Relaxed structures from a DFT study of these cases:
- an N vacancy with added 2 H near the interface of Al2SiO5 on GaN(0001)
- an N vacancy near the interface of Al2SiO5 on GaN(0001)

They can include metastable forms and reference structures, such as a clean host or a free molecule. Learned potentials proposed many of the starting structures, and made any amorphous part.

A periodic cell (Al30Ga75H6N74O76Si15, charge +3), relaxed in r2SCAN:
276
Lattice="11.4785 0 0 -0.4415 11.47 0 0.5053 -0.5656 23.5528" pbc="T T T"
N 3.595 0.906 0.027
N 0.472 1.647 0.049
N 10.283 7.824 0.042
N 7.239 8.596 0.047
N 0.995 10.116 0.035
N 2.704 3.944 0.062
N 8.075 5.533 0.072
N 9.387 10.858 0.085
Ga 8.457 0.695 0.523
Ga 5.392 1.486 0.481
Ga 3.649 7.513 0.523
Ga 7.565 3.727 0.569
Ga 4.515 4.497 0.557
Ga 1.41 5.262 0.593
Ga 9.882 5.979 0.577
Ga 6.704 6.811 0.621
Ga 0.582 8.311 0.636
Ga 5.853 9.824 0.558
Ga 2.817 10.538 0.581
Ga 2.251 2.179 0.667
Ga 10.701 2.99 0.65
Ga 8.946 9.059 0.705
Ga -0.322 11.364 0.71
N 8.474 0.669 2.501
N 5.409 1.431 2.475
N 7.6 3.722 2.532
N 4.521 4.474 2.544
N 3.633 7.531 2.524
N 5.86 9.866 2.531
N 2.304 2.177 2.603
N 10.698 2.963 2.598
N 1.433 5.262 2.56
N 9.832 6.008 2.551
N 6.733 6.787 2.586
N 0.571 8.309 2.591
N 8.954 9.076 2.625
N 2.764 10.598 2.567
N -0.333 11.359 2.646
Ga 4.097 9.308 3.14
Ga 6.716 0.171 3.17
Ga 3.659 0.918 3.168
Ga 0.543 1.694 3.226
Ga 8.918 2.455 3.171
Ga 5.838 3.21 3.165
Ga 2.765 3.978 3.181
Ga 11.152 4.751 3.203
Ga 8.056 5.504 3.179
Ga 4.96 6.257 3.166
Ga 1.903 7.023 3.192
Ga 10.269 7.783 3.193
Ga 7.167 8.569 3.188
Ga 1.012 10.091 3.221
Ga 9.351 10.871 3.196
N 8.935 2.453 5.142
N 5.846 3.206 5.14
N 4.963 6.255 5.147
N 4.1 9.31 5.117
N 9.36 10.863 5.149
N 6.724 0.164 5.153
N 3.653 0.929 5.151
N 0.554 1.697 5.187
N 2.769 3.962 5.166
N 11.161 4.746 5.163
N 8.058 5.493 5.153
N 1.903 7.013 5.151
N 10.254 7.793 5.152
N 7.176 8.563 5.153
N 1.001 10.094 5.25
Ga 11.535 -0.065 5.742
Ga 0.549 8.234 5.717
Ga 2.838 10.61 5.721
Ga 8.5 0.677 5.767
Ga 5.408 1.448 5.791
Ga 2.324 2.192 5.804
Ga 10.696 2.973 5.78
Ga 7.6 3.714 5.783
Ga 4.535 4.477 5.795
Ga 1.452 5.235 5.786
Ga 9.821 6.005 5.772
Ga 6.726 6.773 5.763
Ga 3.664 7.537 5.78
Ga 8.934 9.076 5.781
Ga 5.852 9.828 5.76
N 8.542 0.671 7.723
N 10.716 2.962 7.746
N 9.844 6.017 7.731
N 6.726 6.773 7.729
N 3.665 7.548 7.747
N 0.567 8.263 7.71
N 5.837 9.826 7.723
N 11.56 -0.101 7.768
N 5.391 1.429 7.785
N 2.316 2.175 7.813
N 7.591 3.702 7.763
N 4.542 4.462 7.783
N 1.461 5.248 7.753
N 8.947 9.083 7.754
Ga 0.997 10.073 7.803
N 2.799 10.599 7.755
Ga 6.769 0.146 8.241
Ga 8.066 5.506 8.319
Ga 3.644 0.903 8.393
Ga 0.526 1.682 8.399
Ga 8.95 2.46 8.366
Ga 2.776 3.984 8.397
Ga 11.17 4.747 8.357
Ga 4.969 6.258 8.391
Ga 1.92 7.027 8.379
Ga 10.272 7.805 8.357
Ga 7.17 8.554 8.354
Ga 4.099 9.303 8.432
Ga 9.356 10.847 8.444
Ga 5.845 3.192 8.476
H 1.093 10.494 9.886
N 6.814 0.141 10.164
H 5.998 0.729 10.321
N 8.966 2.5 10.322
N 11.193 4.767 10.329
N 8.108 5.552 10.254
N 1.921 7.066 10.32
N 10.336 7.847 10.305
N 7.159 8.562 10.309
O 3.493 0.857 10.38
N 0.481 1.677 10.386
N 2.769 3.983 10.386
N 4.955 6.272 10.361
N 4.09 9.337 10.414
N 5.856 3.239 10.511
N 9.302 10.872 10.45
Ga 2.234 2.224 10.912
Ga 7.674 3.806 10.929
Ga 9.861 6.066 10.857
Ga 6.743 6.771 10.883
Ga 5.89 9.864 10.926
N 1.006 10.223 10.867
Ga 8.442 0.772 11.012
Ga 10.691 3.03 10.976
Ga 1.462 5.305 10.962
Ga 0.598 8.29 10.985
Ga 8.916 9.021 11.026
Ga 4.5 4.558 11.074
Ga 3.664 7.53 11.117
Ga 11.415 -0.015 11.183
Ga 2.911 10.577 11.292
Ga 5.408 1.964 11.939
H 8.96 8.621 12.506
O 6.103 10.613 12.552
O 9.881 5.823 12.738
O 6.863 6.41 12.674
O 8.463 1.263 12.844
O 2.093 2.162 12.776
O 7.871 3.909 12.754
O 1.003 8.127 12.786
O 11 3.205 12.942
O 1.267 5.435 12.871
O 3.614 7.082 12.892
O 11.065 0.39 13.011
O 4.17 4.147 12.979
O 3.459 10.455 13.007
Al 11.196 4.906 13.479
Al 8.269 5.559 13.495
Al 0.516 1.83 13.587
Al 3.612 2.344 13.735
Al 2.184 6.701 13.8
Al 9.476 0.263 13.908
Al 8.257 2.683 14.036
O 8.153 10.2 14.015
Si 6.448 10.203 14.056
Si 0.558 8.825 14.19
Al 6.339 7.076 14.254
O 5.971 8.718 14.423
O 10.491 8.907 14.424
O 1.338 10.216 14.389
Si 4.286 4.802 14.515
Si 2.865 10.815 14.453
O 8.132 7.054 14.639
O 3.329 0.927 14.671
Al 8.832 8.684 14.827
O 6.792 2.531 14.919
O 8.821 4.378 14.86
O 5.574 5.641 14.866
O 2.966 5.59 15.129
O 1.176 7.579 15.109
O 6.436 -0.242 15.176
O 9.34 1.438 15.229
O 3.982 3.311 15.217
O 0.64 1.693 15.256
O 11.2 5.313 15.251
O 3.532 10.327 15.902
Si 9.81 4.819 16.044
O 8.644 9.403 16.352
Si 6.538 2.492 16.484
Al 0.124 6.819 16.452
Al 1.077 0.852 16.641
Al 5.605 -0.316 16.693
O 5.202 1.568 16.825
Al 3.557 2.482 16.882
O 10.166 3.464 16.876
O 9.659 6.179 16.912
O 0.768 10.6 16.861
Al 9.427 1.627 17.044
O 1.803 3.543 16.974
Al 2.804 5.126 17.019
O 6.546 3.939 17.157
O 2.663 1.021 17.396
O 7.654 1.631 17.396
O 11.134 8.203 17.39
O 1.45 6.22 17.459
Al 2.652 10.677 17.473
O 3.874 6.659 17.715
O 6.703 6.836 17.715
O 6.507 10.167 17.735
Al 0.286 3.279 17.754
O 3.993 3.958 17.833
Si 8.131 9.784 17.787
O 11.294 1.445 17.858
Si 0.359 9.473 17.984
O 9.323 -0.165 18.151
Al 8.417 6.777 18.239
O 1.989 9.104 18.253
O 4.211 10.864 18.26
Si 5.323 6.943 18.53
Al 2.401 7.375 18.504
Al 5.59 4.13 18.601
O 8.454 8.512 18.744
O 9.165 2.537 19.145
Al 10.681 0.225 19.232
O 11.334 4.1 19.218
O 8.833 5.305 19.216
Al 5.449 10.099 19.237
O 11.171 10.267 19.181
Al 7.535 1.725 19.317
O 4.96 8.344 19.28
O 5.417 5.63 19.548
O 6.222 2.837 19.605
Si 9.729 4.051 19.613
O 7.095 0.084 19.947
O 2.048 6.961 20.091
O 10.647 0.926 20.902
O 5.355 10.043 21.097
O 10.044 3.726 21.233
O 1.72 -0.399 21.284
O 7.72 2.003 21.266
O 1.424 2.543 21.265
O 2.323 4.715 21.29
O 9.369 7.321 21.266
O 6.357 7.516 21.34
O 8.053 9.866 21.331
O 4.633 2.63 21.385
O 11.665 5.966 21.424
O 0.239 8.615 21.432
O 2.941 9.049 21.362
Si 6.265 2.944 21.48
Al 0.437 4.204 21.485
O 6.726 4.485 21.478
Al 5.698 5.882 21.503
Si 2.462 6.333 21.505
O 4.076 6.676 21.498
Al 4.619 8.446 21.529
Si 6.767 10.809 21.476
Al 0.829 0.976 21.739
Al 9.437 2.096 21.657
Al 7.929 8.153 21.706
Al 3.057 3.191 21.762
Si 10.856 7.289 21.825
Si 1.516 9.569 21.804
H 4.053 0.331 22.558
H 8.521 4.968 22.604
H 9.894 10.224 22.617
N 7.191 -0.345 23.253
N 6.334 2.675 23.39
N 2.316 6.499 23.358
N 9.461 1.908 23.499
N 11.684 4.136 23.467
N 5.488 5.7 23.521
N 4.634 8.725 23.502

A periodic cell (Al30Ga75H6N74O76Si15, charge +3), relaxed in r2SCAN:
276
Lattice="11.4785 0 0 -0.4415 11.47 0 0.5053 -0.5656 23.5528" pbc="T T T"
N 3.601 0.91 0.027
N 0.477 1.648 0.044
N 10.284 7.832 0.049
N 1.002 10.122 0.026
N 2.704 3.946 0.076
N 8.083 5.541 0.077
N 7.247 8.598 0.059
N 9.39 10.856 0.081
Ga 8.471 0.701 0.518
Ga 5.398 1.485 0.486
Ga 3.649 7.519 0.541
Ga 7.578 3.729 0.562
Ga 4.517 4.503 0.564
Ga 1.42 5.275 0.615
Ga 9.887 5.992 0.601
Ga 6.707 6.815 0.629
Ga 0.587 8.317 0.64
Ga 5.856 9.824 0.566
Ga 2.821 10.543 0.585
Ga 2.254 2.176 0.678
Ga 10.706 2.987 0.654
Ga 8.953 9.066 0.728
Ga -0.32 11.365 0.707
N 8.491 0.673 2.497
N 5.417 1.435 2.478
N 7.617 3.732 2.526
N 4.526 4.489 2.543
N 3.631 7.545 2.539
N 5.863 9.868 2.533
N 2.308 2.179 2.612
N 10.709 2.966 2.602
N 1.44 5.282 2.576
N 9.844 6.026 2.57
N 6.739 6.799 2.59
N 0.576 8.318 2.584
N 8.964 9.087 2.65
N 2.771 10.605 2.558
N -0.33 11.366 2.632
Ga 5.85 3.224 3.146
Ga 6.735 0.172 3.159
Ga 3.663 0.914 3.178
Ga 0.545 1.685 3.24
Ga 8.93 2.456 3.173
Ga 2.767 3.989 3.174
Ga 11.16 4.755 3.21
Ga 8.066 5.518 3.177
Ga 4.963 6.274 3.167
Ga 1.897 7.048 3.224
Ga 10.291 7.801 3.226
Ga 7.172 8.582 3.203
Ga 4.097 9.325 3.162
Ga 1.015 10.101 3.22
Ga 9.372 10.884 3.225
N 6.753 0.162 5.133
N 8.951 2.453 5.146
N 5.862 3.234 5.114
N 2.767 3.984 5.15
N 8.072 5.52 5.147
N 4.97 6.278 5.143
N 4.098 9.334 5.142
N 3.661 0.923 5.163
N 0.56 1.682 5.199
N 11.167 4.747 5.17
N 1.89 7.051 5.189
N 10.289 7.818 5.19
N 7.176 8.585 5.172
N 1.003 10.111 5.185
N 9.394 10.881 5.185
Ga 5.443 1.456 5.722
Ga 7.626 3.734 5.749
Ga 11.597 -0.096 5.829
Ga 8.511 0.677 5.785
Ga 2.327 2.21 5.77
Ga 10.717 2.965 5.785
Ga 4.533 4.498 5.758
Ga 1.454 5.258 5.787
Ga 9.841 6.023 5.769
Ga 6.733 6.789 5.761
Ga 3.667 7.554 5.785
Ga 0.576 8.332 5.813
Ga 8.945 9.092 5.786
Ga 5.849 9.854 5.78
Ga 2.776 10.595 5.767
N 5.46 1.472 7.684
N 7.637 3.733 7.72
N 4.529 4.494 7.738
N 9.857 6.025 7.73
N 6.73 6.789 7.735
N 11.596 -0.093 7.831
N 8.523 0.674 7.76
N 2.334 2.202 7.774
N 10.743 2.959 7.761
N 1.465 5.255 7.758
N 3.672 7.557 7.758
N 0.592 8.357 7.794
N 8.944 9.094 7.761
N 5.836 9.859 7.773
N 2.773 10.598 7.763
Ga 3.695 0.927 8.191
Ga 6.75 0.183 8.319
Ga 8.969 2.469 8.346
Ga 5.872 3.257 8.336
Ga 8.078 5.526 8.311
Ga 10.286 7.817 8.329
Ga 0.575 1.692 8.422
Ga 2.783 3.988 8.397
Ga 11.176 4.748 8.354
Ga 4.972 6.264 8.385
Ga 1.912 7.043 8.361
Ga 7.175 8.569 8.353
Ga 4.076 9.322 8.415
Ga 1.022 10.14 8.44
Ga 9.374 10.861 8.431
H 3.926 0.838 9.82
N 6.688 0.213 10.309
N 8.978 2.484 10.306
N 5.849 3.237 10.346
N 11.183 4.746 10.337
N 8.081 5.526 10.253
N 1.913 7.051 10.309
N 10.289 7.808 10.277
N 7.144 8.568 10.331
N 0.585 1.688 10.438
N 2.774 4 10.394
N 4.969 6.215 10.365
N 4.073 9.281 10.438
N 9.309 10.866 10.443
N 0.987 10.182 10.521
Ga 5.336 1.464 10.763
Ga 9.833 6.035 10.846
Ga 7.643 3.758 10.897
Ga 1.446 5.308 10.946
Ga 6.736 6.757 10.896
Ga 0.541 8.27 10.891
Ga 5.869 9.871 10.86
Ga 8.441 0.764 10.97
Ga 10.695 3.005 10.985
Ga 8.925 9.013 11.011
Ga 11.48 -0.052 11.095
Ga 4.535 4.472 11.079
Ga 3.663 7.419 11.103
Ga 2.238 2.35 11.169
Ga 2.682 10.169 11.357
O 3.899 1.515 11.932
H 8.994 8.571 12.479
O 7.821 3.874 12.72
O 9.845 5.817 12.73
O 6.837 6.409 12.696
O 0.999 8.279 12.674
O 5.749 10.345 12.712
O 8.39 1.176 12.811
O 1.215 5.449 12.856
O 3.599 7.046 12.897
H 4.69 10.302 12.891
O 11.046 0.356 12.965
O 1.855 2.47 12.993
O 10.814 3.185 12.973
O 4.236 4.043 12.961
O 3.377 10.199 13.069
Al 11.15 4.883 13.462
Al 8.242 5.502 13.474
Al 3.542 2.273 13.594
Al 0.357 1.842 13.665
Al 9.443 0.184 13.83
Al 2.233 6.567 13.839
O 8.076 10.11 13.887
Al 8.208 2.623 13.975
Si 0.527 8.766 14.134
Si 6.441 10.075 14.201
Al 6.334 6.979 14.322
O 10.463 8.824 14.403
O 3.298 0.84 14.54
Si 4.323 4.655 14.506
O 1.271 10.16 14.452
Si 2.785 10.737 14.512
O 5.974 8.614 14.627
O 8.128 6.977 14.66
O 8.785 4.321 14.837
Al 8.814 8.603 14.794
O 6.782 2.47 14.919
O 5.592 5.519 14.877
O 1.146 7.486 15.009
O 3.003 5.478 15.118
O 6.425 -0.29 15.217
O 9.302 1.334 15.166
O 3.975 3.171 15.166
O 11.171 5.246 15.242
O 0.515 1.599 15.32
O 3.504 10.296 15.933
Si 9.774 4.744 16.028
O 8.557 9.454 16.245
Al 0.101 6.756 16.415
Si 6.559 2.46 16.488
Al 5.591 -0.324 16.743
Al 1.067 0.824 16.691
O 5.222 1.532 16.843
O 10.129 3.373 16.841
Al 3.569 2.447 16.854
O 9.645 6.106 16.904
O 0.771 10.581 16.915
Al 9.436 1.521 16.965
O 1.783 3.502 16.971
Al 2.795 5.078 17.009
O 6.558 3.91 17.154
O 11.125 8.178 17.304
O 2.683 0.99 17.367
O 7.686 1.617 17.401
O 1.449 6.198 17.415
Al 2.632 10.639 17.515
Al 0.252 3.243 17.741
O 3.867 6.628 17.702
O 6.691 6.801 17.69
Si 8.122 9.769 17.728
O 6.5 10.161 17.739
O 4.003 3.928 17.788
O 11.297 1.412 17.907
Si 0.335 9.418 17.984
O 9.347 -0.197 18.085
Al 8.403 6.734 18.217
O 1.965 9.052 18.262
O 4.196 10.833 18.29
Si 5.316 6.917 18.517
Al 2.395 7.33 18.494
Al 5.59 4.108 18.593
O 8.478 8.486 18.645
Al 10.671 0.178 19.238
O 9.15 2.542 19.236
O 11.298 4.13 19.154
O 8.805 5.302 19.236
O 11.115 10.184 19.182
Al 7.535 1.728 19.334
O 4.973 8.324 19.258
Al 5.456 10.072 19.251
O 5.408 5.609 19.537
O 6.204 2.818 19.603
Si 9.726 4.061 19.627
O 7.117 0.07 19.943
O 2.05 6.929 20.081
O 10.643 0.901 20.898
O 5.365 10.031 21.097
O 10.079 3.742 21.244
O 1.712 -0.404 21.259
O 7.699 1.99 21.288
O 1.412 2.547 21.277
O 2.325 4.709 21.311
O 9.375 7.32 21.265
O 6.362 7.507 21.342
O 2.943 9.044 21.348
O 8.057 9.847 21.319
O 4.625 2.611 21.398
O 11.68 5.969 21.442
O 0.248 8.609 21.431
Si 6.255 2.933 21.5
Al 0.443 4.208 21.548
O 6.712 4.475 21.478
Al 5.694 5.877 21.511
Si 2.46 6.328 21.511
O 4.075 6.674 21.493
Si 6.779 10.8 21.477
Al 9.435 2.103 21.622
Al 4.618 8.441 21.55
Al 0.825 0.97 21.737
Al 7.934 8.14 21.724
Al 3.052 3.183 21.779
Si 10.86 7.291 21.835
Si 1.521 9.57 21.799
H 4.059 0.343 22.559
H 8.542 4.984 22.609
H 9.894 10.211 22.614
N 7.2 -0.349 23.251
N 6.334 2.679 23.401
N 2.322 6.504 23.363
N 9.471 1.913 23.477
N 11.691 4.145 23.499
N 5.489 5.707 23.526
N 4.637 8.726 23.504

A periodic cell (Al30Ga75H6N74O76Si15, charge +2, net moment 1 μB), relaxed in r2SCAN:
276
Lattice="11.4785 0 0 -0.4415 11.47 0 0.5053 -0.5656 23.5528" pbc="T T T"
N 3.602 0.912 0.022
N 0.477 1.649 0.039
N 10.286 7.834 0.045
N 1.004 10.123 0.023
N 2.705 3.948 0.073
N 8.084 5.544 0.072
N 7.248 8.601 0.053
N 9.392 10.858 0.075
Ga 8.473 0.704 0.515
Ga 5.398 1.488 0.487
Ga 3.652 7.523 0.542
Ga 7.579 3.731 0.558
Ga 4.517 4.507 0.564
Ga 1.421 5.276 0.616
Ga 9.888 5.994 0.599
Ga 6.709 6.818 0.628
Ga 0.588 8.319 0.64
Ga 5.857 9.826 0.565
Ga 2.824 10.544 0.584
Ga 2.254 2.178 0.676
Ga 10.705 2.989 0.651
Ga 8.953 9.068 0.724
Ga -0.319 11.366 0.705
N 8.493 0.674 2.49
N 5.418 1.437 2.473
N 7.619 3.733 2.52
N 4.526 4.491 2.539
N 3.632 7.547 2.535
N 5.862 9.868 2.529
N 2.309 2.18 2.607
N 10.71 2.967 2.595
N 1.44 5.283 2.571
N 9.845 6.026 2.564
N 6.739 6.8 2.585
N 0.577 8.319 2.58
N 8.964 9.087 2.643
N 2.772 10.605 2.552
N -0.328 11.365 2.626
Ga 5.851 3.227 3.145
Ga 6.736 0.172 3.157
Ga 3.663 0.913 3.179
Ga 0.546 1.685 3.238
Ga 8.931 2.457 3.172
Ga 2.768 3.989 3.175
Ga 11.161 4.755 3.211
Ga 8.067 5.52 3.178
Ga 4.963 6.277 3.17
Ga 1.899 7.047 3.225
Ga 10.291 7.801 3.227
Ga 7.173 8.583 3.205
Ga 4.096 9.327 3.167
Ga 1.017 10.101 3.224
Ga 9.373 10.883 3.224
N 6.754 0.161 5.122
N 8.953 2.453 5.138
N 5.864 3.238 5.106
N 2.769 3.984 5.144
N 8.073 5.522 5.143
N 4.969 6.281 5.14
N 4.095 9.336 5.141
N 3.662 0.922 5.155
N 0.56 1.68 5.189
N 11.169 4.746 5.166
N 1.892 7.048 5.181
N 10.287 7.816 5.182
N 7.176 8.584 5.167
N 1.005 10.108 5.182
N 9.393 10.877 5.177
Ga 5.447 1.457 5.716
Ga 7.629 3.735 5.749
Ga 11.597 -0.099 5.829
Ga 8.512 0.676 5.783
Ga 2.328 2.209 5.77
Ga 10.72 2.963 5.787
Ga 4.533 4.5 5.763
Ga 1.457 5.257 5.794
Ga 9.843 6.023 5.775
Ga 6.731 6.79 5.769
Ga 3.665 7.556 5.794
Ga 0.576 8.325 5.815
Ga 8.945 9.088 5.793
Ga 5.848 9.854 5.783
Ga 2.775 10.598 5.785
N 8.526 0.674 7.748
N 5.47 1.479 7.663
N 7.645 3.734 7.712
N 4.529 4.496 7.735
N 9.86 6.02 7.729
N 6.726 6.789 7.736
N 11.59 -0.099 7.812
N 2.332 2.2 7.757
N 10.747 2.954 7.755
N 1.469 5.248 7.758
N 3.667 7.56 7.757
N 0.589 8.338 7.777
N 8.944 9.086 7.761
N 5.834 9.861 7.761
N 2.765 10.607 7.776
Ga 3.706 0.94 8.194
Ga 6.751 0.183 8.315
Ga 8.973 2.466 8.345
Ga 5.878 3.263 8.335
Ga 8.079 5.528 8.315
Ga 10.289 7.811 8.348
Ga 0.58 1.681 8.421
Ga 2.785 3.977 8.408
Ga 11.18 4.742 8.36
Ga 4.964 6.269 8.401
Ga 1.911 7.037 8.378
Ga 7.168 8.572 8.364
Ga 4.075 9.325 8.439
Ga 9.371 10.858 8.431
Ga 1 10.117 8.452
H 3.954 0.99 9.812
N 6.698 0.217 10.284
N 8.988 2.481 10.302
N 5.875 3.273 10.328
N 11.189 4.73 10.337
N 8.084 5.533 10.253
N 1.911 7.018 10.32
N 10.288 7.788 10.29
N 7.133 8.571 10.331
N 0.595 1.664 10.428
N 2.781 3.95 10.396
N 4.95 6.232 10.372
N 4.049 9.306 10.432
N 9.296 10.859 10.434
N 0.907 10.092 10.47
Ga 5.405 1.497 10.781
Ga 9.841 6.023 10.849
Ga 7.66 3.766 10.891
Ga 6.723 6.76 10.893
Ga 0.558 8.248 10.921
Ga 5.845 9.88 10.895
Ga 8.444 0.755 10.961
Ga 10.717 2.982 10.978
Ga 1.465 5.268 10.953
Ga 8.918 9.003 11.006
Ga 11.489 -0.09 11.068
Ga 4.53 4.479 11.085
Ga 3.645 7.479 11.116
Ga 2.302 2.249 11.165
Ga 2.692 10.496 11.207
O 4.058 1.641 11.995
H 8.985 8.584 12.485
O 7.827 3.872 12.718
O 9.851 5.799 12.734
O 6.834 6.397 12.694
O 0.965 8.159 12.73
O 5.777 10.365 12.685
O 8.399 1.183 12.803
O 11.051 0.341 12.949
O 1.223 5.412 12.864
O 3.595 7.039 12.9
O 1.893 2.42 12.984
O 10.835 3.164 12.971
O 4.223 4.106 12.971
H 4.41 10.171 12.966
O 3.393 10.049 13.136
Al 11.156 4.862 13.463
Al 8.243 5.503 13.471
Al 0.385 1.814 13.64
Al 3.581 2.284 13.612
Al 9.454 0.186 13.815
Al 2.187 6.613 13.806
O 8.089 10.129 13.917
Al 8.206 2.619 13.965
Si 6.426 10.1 14.145
Si 0.517 8.765 14.155
Al 6.331 6.991 14.309
O 10.456 8.855 14.43
O 1.281 10.161 14.432
O 3.355 0.815 14.526
Si 4.294 4.706 14.504
Si 2.806 10.713 14.527
O 6.002 8.629 14.613
O 8.131 6.976 14.652
O 8.778 4.32 14.84
Al 8.795 8.617 14.786
O 6.784 2.471 14.918
O 5.566 5.556 14.903
O 2.969 5.508 15.124
O 1.135 7.504 15.06
O 6.416 -0.296 15.212
O 9.304 1.334 15.159
O 3.969 3.202 15.172
O 11.167 5.244 15.247
O 0.524 1.585 15.304
Si 9.768 4.746 16.026
O 3.497 10.287 15.969
O 8.568 9.408 16.275
Al 0.092 6.759 16.431
Si 6.551 2.462 16.483
Al 5.582 -0.333 16.731
Al 1.062 0.814 16.679
O 5.215 1.536 16.842
Al 3.562 2.455 16.848
O 10.118 3.374 16.843
Al 9.43 1.516 16.946
O 9.639 6.106 16.909
O 0.767 10.571 16.918
O 1.775 3.501 16.963
Al 2.781 5.085 16.993
O 6.547 3.91 17.155
O 2.674 0.994 17.365
O 7.686 1.626 17.402
O 1.437 6.19 17.436
O 11.12 8.163 17.358
Al 2.63 10.645 17.534
Al 0.245 3.242 17.73
O 3.861 6.64 17.71
O 6.687 6.805 17.703
Si 8.114 9.759 17.738
O 6.494 10.157 17.742
O 3.987 3.935 17.793
O 11.288 1.41 17.894
Si 0.332 9.419 18.001
O 9.338 -0.2 18.084
Al 8.401 6.741 18.221
O 1.962 9.059 18.285
O 4.197 10.849 18.304
Si 5.309 6.922 18.523
Al 2.383 7.329 18.499
Al 5.577 4.11 18.59
O 8.461 8.488 18.68
Al 10.662 0.187 19.23
O 11.297 4.121 19.151
O 8.807 5.306 19.241
O 11.115 10.2 19.191
Al 7.53 1.733 19.327
O 9.146 2.543 19.256
O 4.971 8.328 19.274
Al 5.456 10.079 19.252
O 5.4 5.609 19.541
O 6.201 2.823 19.603
Si 9.727 4.064 19.628
O 7.119 0.075 19.942
O 2.048 6.936 20.092
O 10.643 0.905 20.893
O 5.368 10.038 21.099
O 10.08 3.747 21.246
O 1.716 -0.4 21.259
O 7.692 1.989 21.29
O 1.412 2.549 21.274
O 2.325 4.712 21.31
O 9.377 7.327 21.264
O 6.366 7.508 21.339
O 2.947 9.051 21.346
O 8.059 9.856 21.321
O 4.623 2.613 21.395
O 11.67 5.968 21.436
O 0.252 8.61 21.428
Si 6.253 2.935 21.498
Al 0.442 4.211 21.547
O 6.714 4.476 21.476
Al 5.697 5.879 21.509
Si 2.467 6.33 21.515
O 4.08 6.677 21.493
Al 4.622 8.444 21.54
Si 6.78 10.809 21.477
Al 9.431 2.107 21.611
Al 0.823 0.972 21.733
Al 7.935 8.147 21.718
Al 3.051 3.185 21.778
Si 10.861 7.293 21.833
Si 1.524 9.572 21.797
H 4.06 0.344 22.554
H 8.544 4.988 22.605
H 9.896 10.214 22.608
N 7.201 -0.344 23.251
N 6.332 2.683 23.399
N 2.323 6.506 23.361
N 9.471 1.916 23.468
N 11.693 4.147 23.495
N 5.49 5.71 23.522
N 4.639 8.728 23.497
